When a Ga atom (bonded to 4 O; 3.89 Å from the defect) at an O vacancy holding one H (charge +1; as H on metal; the missing O was bonded to 3 Ga; nearest metals Ga at 1.7 Å, Ga at 2.7 Å, Ga at 2.8 Å, Ga at 3.1 Å and Ga at 3.4 Å) in a-GaZnO (Ga:Zn = 5:1) is calculated with r2SCAN (remark: not checked against measurements; a learned potential made the glass; without the cell's charged background, about 0.2 eV higher per unit of positive charge; with the core hole its sign may differ), the initial-state contribution to the Ga 1s binding energy shift from the average over Ga atoms in the defect-free film is -0.03 eV and the ΔEB(Ga 1s, initial state) with respect to the same site in the defect-free cell is -0.02 eV.

When a Ga atom (bonded to 4 O; 3.83 Å from the defect) at interstitial H (charge -1; as a hydroxyl; nearest metals In at 2.5 Å, In at 2.6 Å, Ga at 2.6 Å, In at 2.6 Å and In at 2.8 Å) in amorphous In-Ga-Zn oxide (In:Ga:Zn = 3:2:1) is calculated with r2SCAN (remark: not checked against measurements; a learned potential made the glass; it may ionize in a larger cell; metals trap two of the electrons, and in HSE06 such forms are almost never as stable as charge +1; without the cell's charged background, about 0.2 eV higher per unit of positive charge; with the core hole its sign may differ), the initial-state contribution to the Ga 1s binding energy shift from the average over Ga atoms in the defect-free film is 0.20 eV and the ΔEB(Ga 1s, initial state) with respect to the same site in the defect-free cell is 0.02 eV.